isolated neutral K–Zn atom pair, lowest electronic state found, head-on collision, by centre-of-mass energy
functional: scalar-relativistic r2SCAN
remark: not checked against measurements
minimum internuclear distance at a collision energy of 1000 eV: 0.513 Å
minimum internuclear distance at a collision energy of 3000 eV: 0.3426 Å

Nb$_2$O$_5$ glass, reaction Nb-O + H2O → Nb-OH + H-O of one molecule with one Nb-O bond, at one 1.91 Å bond picked as typical, with the attacked Nb bonded to 5 O, and the leaving O to 2 Nb at an angle of 151° to the bond
functional: PBE0-D3(BJ) on r2SCAN+rVV10 geometries
remark: barely checked against measurements; a learned potential made the glass; other bonds change too; probably about 0.2 eV too low, to judge by coupled cluster on molecules; the search is unsure in glasses with a metal; includes the molecule's move from another atom, where it may react more easily; the attacked bond doesn't fully break
E$_a$ (from the molecule's lowest state next to the bond): 1.59 eV

the gas-phase ion-pair formation e⁻ + AuF3 → AuF2⁺ + F⁻ + e⁻
functional: CCSD(T)//ωB97X-D3(BJ)
remark: not checked against measurements
thermochemical threshold E$_{th}$(0 K): 10.63 eV

polar orthorhombic (Pca21) ZrO$_2$ with Cr on 12.5% of the cation sites and compensating vacancies on 3.12% of the O sites, stress-free, one quasi-random Zr28Cr4O62 cell, single domain, axis 1 the long one and 3 along the polarization as counted from fluorite
functional: PBEsol
remark: not checked against measurements
elastic constant C$_{11}$: 330 GPa
elastic constant C$_{22}$: 352 GPa
elastic constant C$_{33}$: 357 GPa
elastic constant C$_{23}$: 131 GPa
elastic constant C$_{13}$: 114 GPa
elastic constant C$_{12}$: 142 GPa